Computed values

formula & symmetry & system & theory & remark & result \\
\hline
TiGe3C4 & No. 156 & - & WC & doubtful: it includes the strain energy of another functional's geometry & E_form 0.3 eV atom⁻¹ \\
Ti2CoCu & No. 123 & - & optB86b-vdW & - & magnetic moment 0.0 μ_B/atom \\
TaTi2PdSi4 & Pmmm & at 20 GPa & PET-OMAD-S (machine-learned potential) & - & cell volume per atom 13 Å³ per atom \\
Mo2Ti2CN3 & No. 25 & - & rSCAN & - & density of states within about 0.2 eV of the Fermi energy 0.545 states/eV per atom \\
HfZr2N3 & No. 11 & - & MACE-MPA-0 (machine-learned potential) & - & E_form -1.8 eV atom⁻¹ \\
AlBNSb & No. 160 & - & PET-OMAD-S (machine-learned potential) & - & lowest zone-center optical phonon frequency (negative if imaginary) 117.9 1/cm \\
Pb2RuO4 & No. 139 & - & PBE & - & density of states within about 0.2 eV of the Fermi energy 0.536 states/eV per atom \\
Ge3Si & P-4m2 & - & GFN1-xTB (tight binding) & - & cell volume per atom 24 Å³ per atom \\